DFT results

At the HSE06 level, Al₂CeGe₂ (space group P3̄m1, #164) shows a density of states N(E) averaged over approximately EF ± 0.2 eV of 0.674 states/eV per atom, a spin polarization P close to the Fermi level of 66.68 % and a maximum site-projected spin moment of 1.040 μ_B.

At the HSE06 level, the (1 0 1) surface of Al₂Co₃Mo (space group P4/mmm, #123) (d_slab = 7.9 Å) shows a density of states N(E) averaged over approximately EF ± 0.2 eV of 0.270 states/eV per atom.

At the LDA level, the (100) surface of Ti3Al (space group I4/mmm) (7.9 Å film) shows a density of states N(E) averaged over approximately EF ± 0.2 eV of 1.372 states/eV per atom.

According to LDA, an ultrathin sheet of Mo₃NbS₄Se₄ (space group Cm, #8) (1L) has a density of states N(E) averaged over approximately EF ± 0.2 eV of 0.342 states/eV per atom.

At the r2SCAN level, a (101̄0) thin film of Sn₂MnY₆ (≈14-Å-thick layer, indices in the ordered crystal's lattice basis) shows a density of states N(E) averaged over approximately EF ± 0.2 eV of 0.657 states/eV per atom, a spin polarization P close to the Fermi level of 37.38 % and a maximum site-projected spin moment of 3.516 μ_B.

At the GAM level, Hf3NbCN2 (space group Imm2) shows a density of states N(E) averaged over approximately EF ± 0.2 eV of 0.418 states/eV per atom.

According to HSE06, the (1 0 0) surface of GaFe₂Mn (space group Immm, #71) (d_slab = 8.8 Å) has a density of states N(E) averaged over approximately EF ± 0.2 eV of 0.290 states/eV per atom, a spin polarization P close to the Fermi level of -16.39 % and a maximum site-projected spin moment of 4.279 μ_B.

At the r2SCAN level, the (001) surface of Ir6CoGa5 (space group Immm) (6.4 Å film) (remark: doubtful) shows a density of states N(E) averaged over approximately EF ± 0.2 eV of 0.605 states/eV per atom and a maximum site-projected spin moment of 2.146 μ_B.

According to PBEsol, the (110) surface of CaLaNiCu (space group Amm2) (8.5 Å film) has a density of states N(E) averaged over approximately EF ± 0.2 eV of 0.754 states/eV per atom.

At the r2SCAN level, the (0 0 1) surface of RuYO₃ (space group Pnma, #62) (d_slab = 10.2 Å) shows a density of states N(E) averaged over approximately EF ± 0.2 eV of 0.227 states/eV per atom and a spin polarization P close to the Fermi level of -98.49 %.

At the TASK level, the (101̄0) surface of Al₆PdLa₂ (space group P3̄m1, #164) (d_slab = 5.2 Å) (remark: doubtful) shows a density of states N(E) averaged over approximately EF ± 0.2 eV of 0.395 states/eV per atom.

According to LDA, the (1 0 1) surface of Ti₃Sb (space group I4/mcm, #140) (d_slab = 4.6 Å) has a density of states N(E) averaged over approximately EF ± 0.2 eV of 1.140 states/eV per atom.

At the MS-PBEl level, the (0 1 0) surface of RuSr₃C₄ (space group C2/m, #12) (d_slab = 9.4 Å) shows a density of states N(E) averaged over approximately EF ± 0.2 eV of 0.654 states/eV per atom.

According to HSE12s, the (001) surface of Y2FeC2 (space group C2/m) (22.5 Å film) has a density of states N(E) averaged over approximately EF ± 0.2 eV of 0.284 states/eV per atom, a spin polarization P close to the Fermi level of -16.46 % and a maximum site-projected spin moment of 2.524 μ_B.

According to PBEsol, the (0001) surface of Ni₂Fe₂Mn (space group R3̄m, #166) (d_slab = 8.0 Å) has a density of states N(E) averaged over approximately EF ± 0.2 eV of 1.517 states/eV per atom, a spin polarization P close to the Fermi level of -12.77 % and a maximum site-projected spin moment of 2.607 μ_B.

According to PBEsol, Sc₅Sb₄S (space group I4/mmm, #139) has a density of states N(E) averaged over approximately EF ± 0.2 eV of 0.275 states/eV per atom, a GH of 41.46 GPa, an E_Hill of 105.1 GPa, an elastic stiffness constant C11 of 123.1 GPa, an elastic stiffness constant C12 of 73.47 GPa and an elastic stiffness constant C13 of 25.62 GPa.